Computed values

Lu4AgHg3 (space group I4/mmm) by r2SCAN+rVV10, with independent particles → film's extinction coefficient k at 365 nm 2.54, film's refractive index n at 365 nm 2.08
CaTa2B6 (space group Immm) by r2SCAN, with independent particles → film's extinction coefficient k at 365 nm 2.02, film's refractive index n at 365 nm 2.52
ThCo2Sn2 (space group P4/nmm) by r2SCAN, with independent particles → film's extinction coefficient k at 365 nm 2.31, film's refractive index n at 365 nm 2.68
Ti6ON2 (space group P42/mnm) by r2SCAN, with independent particles → film's extinction coefficient k at 365 nm 2.41, film's refractive index n at 365 nm 2.23
Hf2PSe2 (space group R-3m) by r2SCAN+rVV10, with independent particles → film's extinction coefficient k at 365 nm 1.52, film's refractive index n at 365 nm 3.16
Y5N4 (space group P-3m1) by r2SCAN, with independent particles → film's extinction coefficient k at 365 nm 0.96, film's refractive index n at 365 nm 2.54
Pt7Cu5 (space group Pmm2) by r2SCAN+rVV10, with independent particles → film's extinction coefficient k at 365 nm 2.83, film's refractive index n at 365 nm 1.64
Ca2N (space group R-3m) by r2SCAN, with independent particles → film's extinction coefficient k at 365 nm 1.34, film's refractive index n at 365 nm 2.22
ThCo2Ge2 (space group I4/mmm) by r2SCAN, with independent particles → film's extinction coefficient k at 365 nm 2.12, film's refractive index n at 365 nm 3.04
double perovskite LiLa2MoO6 by r2SCAN+U with the gap of HSE06, with independent particles → film's extinction coefficient k at 365 nm 0.01, film's refractive index n at 365 nm 2.59
gamma TiAl by r2SCAN, with independent particles → film's extinction coefficient k at 365 nm 2.41, film's refractive index n at 365 nm 2.29
CuHg2AlTe4 (space group I-42m) by r2SCAN+rVV10 with the gap of HSE06, with independent particles → film's extinction coefficient k at 365 nm 1.28, film's refractive index n at 365 nm 2.95
La2MgNiO6 (space group R-3) by r2SCAN+U with the gap of HSE06, with independent particles → film's extinction coefficient k at 365 nm 0.50, film's refractive index n at 365 nm 3.38
Ca2Mn3O8 (space group C2/m) by r2SCAN+U with the gap of HSE06, with independent particles → film's extinction coefficient k at 365 nm 0.00, film's refractive index n at 365 nm 2.55
chalcopyrite CuAlTe2 by r2SCAN+rVV10 with the gap of HSE06, with independent particles → film's extinction coefficient k at 365 nm 1.14, film's refractive index n at 365 nm 3.63
Ho4AsS3 (space group Pm-3m) by r2SCAN, with independent particles → film's extinction coefficient k at 365 nm 0.78, film's refractive index n at 365 nm 2.18
V3AsN (space group Cmcm) by r2SCAN, with independent particles → film's extinction coefficient k at 365 nm 2.60, film's refractive index n at 365 nm 2.32
PrAu9Zn3 (space group C2/m) by r2SCAN, with independent particles → film's extinction coefficient k at 365 nm 2.27, film's refractive index n at 365 nm 1.81
MoMn3B4 (space group Pm) by r2SCAN, with independent particles → film's extinction coefficient k at 365 nm 2.52, film's refractive index n at 365 nm 2.74
Y2Cu2Hg (space group Cmmm) by r2SCAN, with independent particles → film's extinction coefficient k at 365 nm 2.31, film's refractive index n at 365 nm 2.24
Mn6Ni16Si7 (space group Fm-3m) by r2SCAN, with independent particles → film's extinction coefficient k at 365 nm 2.61, film's refractive index n at 365 nm 2.02
CaPb2RuO6 (space group R-3) by r2SCAN, with independent particles → film's extinction coefficient k at 365 nm 0.68, film's refractive index n at 365 nm 2.12
ScPb3 (space group Pm-3m) by r2SCAN, with independent particles → film's extinction coefficient k at 365 nm 3.57, film's refractive index n at 365 nm 1.74
LiMg2Ga (space group Fm-3m) by r2SCAN, with independent particles → film's extinction coefficient k at 365 nm 4.13, film's refractive index n at 365 nm 1.04
GdZnGa (space group P63/mmc) by r2SCAN, with independent particles → film's extinction coefficient k at 365 nm 2.26, film's refractive index n at 365 nm 2.57
Gd2Ru2O7 (space group Fd-3m) by r2SCAN with the gap of HSE06, with independent particles → film's extinction coefficient k at 365 nm 0.77, film's refractive index n at 365 nm 2.70
Sc3As2Te (space group C2/m) by r2SCAN, with independent particles → film's extinction coefficient k at 365 nm 1.91, film's refractive index n at 365 nm 3.04
Sc2NiAs (space group Amm2) by r2SCAN, with independent particles → film's extinction coefficient k at 365 nm 1.95, film's refractive index n at 365 nm 2.31
Sc2Fe3Ir (space group R-3m) by r2SCAN, with independent particles → film's extinction coefficient k at 365 nm 2.90, film's refractive index n at 365 nm 2.45
MnP-type MoAs by r2SCAN, with independent particles → film's extinction coefficient k at 365 nm 2.38, film's refractive index n at 365 nm 3.32
Ag2HgSnTe2S2 (space group C2) by r2SCAN+rVV10 with the gap of HSE06, with independent particles → film's extinction coefficient k at 365 nm 1.08, film's refractive index n at 365 nm 2.95
MoF3 (space group R-3c) by r2SCAN+U with the gap of HSE06, with independent particles → film's extinction coefficient k at 365 nm 0.00, film's refractive index n at 365 nm 1.72